Calculated properties

Within DFT (r2SCAN), Hf at the Ni position in beta-AlNi (1 in 16) is found to have a unit-cell parameter a of 2.905 Å, an average distance from the dopant site to its 8 nearest neighbors of 2.686 Å and a relative variation of the volume per atom of 4.368 %. Within DFT (PBEsol), Si substituting for P (next to 1 B) in Ga2B3P5 (Imm2) (1 in 15) (remark: doubtful) is found to have a total magnetization of the cell of 0.163 μ_B and a maximum local spin moment of 0.018 μ_B. ZnCd₂SSe₂ (No. 156) was studied in PBEsol+D3(BJ), where its theoretical largest eigenvalue gap in the neighborhood of the Fermi level equals 0.681 eV and its theoretical ε(lowest unoccupied) − ε(highest occupied) equals 0.681 eV. Within HSE06+D3(BJ), NbSiSe (No. 129) is found to have a N(E) within ~0.4 eV of EF of 0.337 states/eV per atom. The (100) surface of In4GaAs4Sb (I-4m2) (8.6 Å film) was studied in DFT (PBEsol), where its surface formation energy equals 0.50 J m⁻². Mg substituting for Bi in Fr2AgBiCl6 (Fm-3m) (1 in 4) was studied in hybrid DFT (HSE06), where its theoretical largest eigenvalue gap in the neighborhood of the Fermi level equals 2.685 eV and its theoretical ε(lowest unoccupied) − ε(highest occupied) equals 0.000 eV. The (010) surface of Au6AgIn3 (P21/m) (4.6 Å film) was studied in optB86b-vdW, where its WF equals 4.63 eV. Within hybrid DFT (HSE06), a neutral Ga antisite on the Sb site (site 4 of 7) in Al₂Ga₂In₃Sb₇ (No. 8) (42-atom cell) is found to have a theoretical ε(lowest unoccupied) − ε(highest occupied) of 0.000 eV. Within DFT-LDA, a neutral native K interstitial in PbLi₂K₂O₄ (No. 12) (27-atom cell, from the pure elements) (remark: doubtful: it includes the strain energy of another functional's geometry) is found to have a formation energy of 0.88 eV. The (0001) surface of Pt2AuSn4 (R-3m) (9.2 Å film) was studied in hybrid DFT (HSE06) (remark: doubtful: it includes the strain energy of another functional's geometry), where its surface formation energy equals 0.91 J m⁻². N at the O position (site 2 of 2) in RuLiO₃ (No. 12) (5.56% N) was studied in DFT (PBEsol), where its N(E) within ~0.4 eV of EF equals 0.453 states/eV per atom. Within r2SCAN+D3(BJ)-ATM, P at the Se position in In₂Ba₃O₅Se (No. 123) (1 in 4) is found to have a total magnetization of the cell of 1 μ_B and a maximum local spin moment of 0.738 μ_B.